Calculated properties

Compound & Space group & Functional & Remark & Result \\
\hline
tetragonal Ba-Au-Al compound BaAu$_4$Al$_4$(121) & I4/m, tetragonal & r²SCAN & - & surface energy γ 1.0 J m-2 \\
orthorhombic Na$_2$Ge$_2$S$_5$ & Cmcm, orthorhombic & a photodiode's simulation (drift-diffusion, with HSE06's gap and AMSET on r2SCAN's bands) & for evenly absorbed light, since the calculation absorbs none & photodiode cut-off frequency 0.37 GHz; saturation current density J$_{sat}$ 93.5 A/cm² \\